DFT results

HSE06 run on α-Ga2O3 [R-3c], Cu on Ga's site (remark: a charge may not be stable; this method missed its lab check) finished: lowest stable net charge = -2 e
HSE06 run on B20 RuSi, I dopant on a Si site (remark: a further charge may be stable; this method missed its lab check) finished: lowest stable net charge = 0.00 e
HSE06 run on CuAu-I GaAlAs2, Ta dopant on a Ga site, alloy with ordered site occupancies finished: lowest stable net charge = 0.00 e
r²SCAN with HSE06 band edges run on monoclinic ZrO2, Ir dopant on a Zr site finished: lowest stable net charge = -3 e
DD-RSH-CAM run on B-Ta2O5, Pb dopant on a Ta site (remark: this method missed its lab check) finished: lowest stable net charge = -3 e
DD-RSH-CAM run on w-AlN, Sb dopant on an Al site (remark: a charge may not be stable; a further charge may be stable) finished: lowest stable net charge = -4 e
r²SCAN with HSE06 band edges run on BN [F-43m], interstitial W (remark: a lower state may be missing; a charge may not be stable) finished: lowest stable net charge = -2 e
DD-RSH-CAM run on hexagonal La2O3 [P-3m1], F dopant on an O site, Wyckoff 1a site, coordinated by 6 La and 6 O, mean neighbour distance 2.94 Å (remark: a further charge may be stable; this method missed its lab check) finished: lowest stable net charge = 0.00 e
HSE06 run on zinc-blende AlP, Ru at an interstitial site (remark: a lower state may be missing; a charge may not be stable; a further charge may be stable; this method missed its lab check) finished: lowest stable net charge = -2 e
r²SCAN with HSE06 band edges run on ScAl7N8 [Cm], B at an interstitial site, alloy with ordered site occupancies (remark: a lower state may be missing; a charge may not be stable; a further charge may be stable) finished: lowest stable net charge = -3 e
HSE06 run on zircon-type ZrSiO4, Ga dopant on a Zr site (remark: the carriers may be the host's own; a charge may not be stable; a further charge may be stable; not checked against measurements) finished: lowest stable net charge = -3 e
HSE06 run on rock-salt MgO, Fe dopant on a Mg site (remark: this method missed its lab check) finished: lowest stable net charge = -1 e
HSE06 run on rhombohedral BaTiO3 [R3m], interstitial Ar (remark: the carriers may be the host's own; a lower state may be missing; the guest may have taken a host atom's site; this method missed its lab check) finished: lowest stable net charge = 0.00 e
HSE06 run on YAl3N4 [Cm], interstitial F, an ordered alloy (remark: a lower state may be missing; a further charge may be stable; this method missed its lab check) finished: lowest stable net charge = -1 e
HSE06 run on diamond-cubic Ge [Fd-3m], Mn on Ge's site (remark: a charge may not be stable; a further charge may be stable; this method missed its lab check) finished: lowest stable net charge = -2 e
r²SCAN+rVV10 with HSE06 band edges run on monoclinic As2Se3 [P21/c], B at an interstitial site (remark: a lower state may be missing) finished: lowest stable net charge = -1 e
DD-RSH-CAM run on rhombohedral MoS2, Cu dopant on a Mo site (remark: a charge may not be stable; this method missed its lab check) finished: lowest stable net charge = -3 e
r²SCAN with HSE06 band edges run on ZnInGaO4 [R3m], Ir dopant on a Ga site finished: lowest stable net charge = -1 e
HSE06 run on tetragonal PbTiO3, Si dopant on a Pb site (remark: a lower state may be missing) finished: lowest stable net charge = 0.00 e
r²SCAN+rVV10 with HSE06 band edges run on wurtzite CdSe [P63mc], Si on Se's site (remark: a further charge may be stable) finished: lowest stable net charge = -1 e
DD-RSH-CAM run on InAl7N8 [Cm], Ir dopant on an Al site, chemically ordered alloy, 4b site, 4 N neighbors, mean bond length 1.90 Å (remark: a charge may not be stable) finished: lowest stable net charge = -3 e
HSE06 run on sinoite (Si2ON2), H dopant on an O site (remark: the carriers may be the host's own; a charge may not be stable; a further charge may be stable; this method missed its lab check) finished: lowest stable net charge = -1 e
HSE06 run on β-SiC, Ge dopant on a C site finished: lowest stable net charge = 0.00 e
r²SCAN with HSE06 band edges run on HfZrO4 [P21], Ge dopant on a Zr site, alloy with ordered site occupancies finished: lowest stable net charge = -2 e